crystal  case  method  remark  E_onset(with defect) − E_onset(without defect) for the same atom's O K-edge absorption [eV]  O K-edge XANES centroid shift (same atom, with defect minus without) [eV]
amorphous In-Zn oxide (In:Zn = 2:1)  O atom (neighbours Zn at 2.06 Å (which has 4 O), In at 2.17 Å (5 O), In at 2.18 Å (6 O), In at 2.18 Å (5 O); 3.25 Å from the defect) at an O vacancy (charge 0; the missing O was bonded to 3 In and 1 Zn; nearest metals In at 1.6 Å, Zn at 1.8 Å, In at 2.0 Å, In at 2.9 Å and In at 3.7 Å)  LAK with a full core hole on r2SCAN geometries  such values missed their lab check; a learned potential made the glass; includes a lasting rearrangement of the glass  -0.32  -0.12
amorphous In-Zn oxide (In:Zn = 1:2)  O atom (of a hydroxyl; neighbours Zn at 1.92 Å (which has 4 O), Zn at 2.02 Å (4 O), In at 2.34 Å (6 O); H at 1.031 Å; 1.03 Å from the defect) at interstitial H (charge +1; as a hydroxyl; nearest metals Zn at 2.3 Å, Zn at 2.4 Å, Zn at 2.5 Å, In at 2.6 Å and Zn at 2.7 Å)  r2SCAN with half a core hole  such values missed their lab check; a learned potential made the glass; includes a lasting rearrangement of the glass  1.73  1.58
a-InGaZnO (In:Ga:Zn = 2:1:3)  O atom (of a hydroxyl; neighbours Ga at 1.91 Å (which has 4 O), Zn at 2.23 Å (5 O), In at 2.30 Å (6 O); H at 1.012 Å; 1.01 Å from the defect) at interstitial H (charge +1; as a hydroxyl; nearest metals Ga at 2.2 Å, Zn at 2.4 Å, Zn at 2.6 Å, Ga at 2.9 Å and In at 2.9 Å)  r2SCAN with half a core hole  such values missed their lab check; a learned potential made the glass  1.80  1.18
amorphous In-Ga-O with In:Ga = 3:1  O atom (of a hydroxyl; neighbours In at 2.19 Å (which has 6 O), In at 2.24 Å (6 O), In at 2.48 Å (6 O); H at 0.979 Å; 0.98 Å from the defect) at interstitial H (charge +1; as a hydroxyl; nearest metals In at 2.5 Å, In at 2.7 Å, In at 2.9 Å, In at 3.0 Å and In at 3.1 Å)  r2SCAN with a full core hole  such values missed their lab check; a learned potential made the glass  2.22  0.76
amorphous In-Ga-Zn oxide (In:Ga:Zn = 2:3:1)  O atom (neighbours Ga at 1.94 Å (which has 5 O), Ga at 1.95 Å (5 O), Ga at 2.15 Å (5 O), In at 2.18 Å (5 O); 2.49 Å from the defect) at an O vacancy (charge 0; the missing O was bonded to 1 In and 2 Ga; nearest metals Ga at 1.5 Å, Ga at 1.5 Å, In at 2.3 Å, Ga at 2.7 Å and Ga at 3.5 Å)  r2SCAN with a full core hole  such values missed their lab check; a learned potential made the glass  -0.44  0.28
a-InGaZnO (In:Ga:Zn = 4:1:1)  O atom (neighbours In at 2.14 Å (which has 5 O), In at 2.20 Å (6 O), In at 2.26 Å (6 O), In at 2.27 Å (5 O); 3.6 Å from the defect) at an O vacancy (charge +2; the missing O was bonded to 3 In; nearest metals In at 2.3 Å, In at 2.4 Å, In at 2.8 Å, In at 3.6 Å and In at 3.6 Å)  r2SCAN with a full core hole  such values missed their lab check; a learned potential made the glass; includes a lasting rearrangement of the glass  -0.43  -0.16
amorphous In-Ga-Zn oxide (In:Ga:Zn = 1:3:2)  O atom (neighbours Ga at 1.82 Å (which has 4 O), Zn at 1.90 Å (4 O), In at 2.18 Å (5 O); 3.05 Å from the defect) at an O vacancy (charge 0; the missing O was bonded to 2 Ga and 1 Zn; nearest metals Ga at 1.7 Å, Ga at 1.7 Å, Zn at 2.8 Å, Ga at 3.2 Å and Ga at 3.3 Å)  r2SCAN with half a core hole  such values missed their lab check; a learned potential made the glass  -0.05  0.01
amorphous Ga-Zn-O with Ga:Zn = 1:1  O atom (of a hydroxyl; neighbours Ga at 1.85 Å (which has 4 O), Zn at 1.97 Å (4 O); H at 0.984 Å; 0.98 Å from the defect) at interstitial H (charge +1; as a hydroxyl; nearest metals Ga at 2.4 Å, Zn at 2.5 Å, Ga at 2.6 Å, Zn at 3.1 Å and Zn at 3.1 Å)  r2SCAN with half a core hole  such values missed their lab check; a learned potential made the glass; includes a lasting rearrangement of the glass  1.22  1.23
amorphous InGaZnO4 (cooled at 3 K/ps)  O atom (of a hydroxyl; neighbours Zn at 2.01 Å (which has 4 O), In at 2.28 Å (6 O), In at 2.30 Å (5 O); H at 0.987 Å; 0.99 Å from the defect) at interstitial H (charge +1; as a hydroxyl; nearest metals Zn at 2.4 Å, In at 2.6 Å, In at 2.7 Å, Zn at 2.9 Å and Zn at 3.0 Å)  r2SCAN with a full core hole  such values missed their lab check; a learned potential made the glass  2.11  0.92
a-InGaZnO (In:Ga:Zn = 3:1:1)  O atom (neighbours Zn at 1.91 Å (which has 4 O), In at 2.04 Å (4 O), In at 2.11 Å (5 O); 2.33 Å from the defect) at an O vacancy (charge 0; the missing O was bonded to 2 In and 2 Zn; nearest metals Zn at 1.5 Å, In at 1.9 Å, In at 2.3 Å, Zn at 2.3 Å and Zn at 3.5 Å)  LAK with a full core hole on r2SCAN geometries  such values missed their lab check; a learned potential made the glass; it may ionize in a larger cell  -0.25  -0.08
amorphous In-Zn-O with In:Zn = 1:5  O atom (of a hydroxyl; neighbours Zn at 2.00 Å (which has 5 O), Zn at 2.00 Å (4 O), Zn at 2.02 Å (4 O); H at 1.022 Å; 1.02 Å from the defect) at interstitial H (charge +1; as a hydroxyl; nearest metals Zn at 2.4 Å, Zn at 2.4 Å, Zn at 2.4 Å, Zn at 2.5 Å and Zn at 2.5 Å)  r2SCAN with a full core hole  such values missed their lab check; a learned potential made the glass  1.93  1.34
a-InGaZnO (In:Ga:Zn = 1:4:1)  O atom (neighbours Ga at 1.82 Å (which has 4 O), Ga at 1.87 Å (4 O), Ga at 2.19 Å (5 O); 2.62 Å from the defect) at an O vacancy (charge +2; the missing O was bonded to 2 Ga and 1 Zn; nearest metals Ga at 1.6 Å, Ga at 2.4 Å, Zn at 2.7 Å, Ga at 3.0 Å and Ga at 3.5 Å)  r2SCAN with half a core hole  such values missed their lab check; a learned potential made the glass; includes a lasting rearrangement of the glass  0.25  0.16
amorphous Ga-Zn oxide (Ga:Zn = 5:1)  O atom (neighbours Ga at 1.81 Å (which has 4 O), Ga at 1.89 Å (5 O), Ga at 2.03 Å (5 O); 2.26 Å from the defect) at an O vacancy (charge +2; the missing O was bonded to 3 Ga; nearest metals Ga at 2.2 Å, Ga at 2.5 Å, Ga at 2.6 Å, Ga at 3.1 Å and Zn at 3.1 Å)  LAK with a full core hole on r2SCAN geometries  such values missed their lab check; a learned potential made the glass  -0.32  0.16
a-InGaZnO (In:Ga:Zn = 2:1:1)  O atom (neighbours Ga at 1.82 Å (which has 4 O), In at 2.13 Å (6 O), In at 2.31 Å (5 O); 2.36 Å from the defect) at an O vacancy (charge 0; the missing O was bonded to 2 Ga and 1 Zn; nearest metals Ga at 1.4 Å, Ga at 1.5 Å, Zn at 2.1 Å, Ga at 2.8 Å and Ga at 3.7 Å)  LAK with a full core hole on r2SCAN geometries  such values missed their lab check; a learned potential made the glass  -0.10  -0.18
amorphous In-Zn-O with In:Zn = 1:1  O atom (neighbours Zn at 1.97 Å (which has 4 O), In at 2.09 Å (4 O), In at 2.16 Å (6 O), Zn at 2.23 Å (4 O); 2.84 Å from the defect) at an O vacancy (charge 0; the missing O was bonded to 3 In; nearest metals In at 2.0 Å, In at 2.3 Å, In at 2.6 Å, Zn at 3.2 Å and Zn at 3.3 Å)  r2SCAN with a full core hole  such values missed their lab check; a learned potential made the glass; it may ionize in a larger cell  -0.40  0.02
amorphous In-Zn-O with In:Zn = 5:1  O atom (neighbours In at 2.04 Å (which has 5 O), In at 2.12 Å (5 O), In at 2.27 Å (6 O), Zn at 2.35 Å (5 O); 2.58 Å from the defect) at an O vacancy (charge +2; the missing O was bonded to 3 In and 1 Zn; nearest metals Zn at 2.1 Å, In at 2.4 Å, In at 2.5 Å, In at 2.6 Å and In at 3.1 Å)  LAK with a full core hole on r2SCAN geometries  such values missed their lab check; a learned potential made the glass  -0.33  -0.22